a-In–Ga–Zn–O with cation ratio In:Ga:Zn = 1:3:2, O atom (of those within 4 Å) whose 1s level changes most at an O vacancy (charge +2) | LAK with a full core hole on r2SCAN geometries (remark: such values missed their lab check; a learned potential made the glass; some sites include a lasting rearrangement of the glass) | SD (1σ) of the shift in O K-edge XANES centroid energy over 16 sites 0.28 eV | average shift in the center of gravity of the O K-edge absorption relative to the same atom without the defect (5 sites with 2 Ga and 1 Zn nearest neighbors) -0.10 eV | shift of the centroid of the O K-edge absorption (relative to the same atom without the defect, mean over the 3 sites where it's bonded to 3 Ga) -0.03 eV | shift of the centroid of the O K-edge absorption (relative to the same atom without the defect, mean over the 3 sites where it's bonded to 1 In, 2 Ga and 1 Zn) -0.16 eV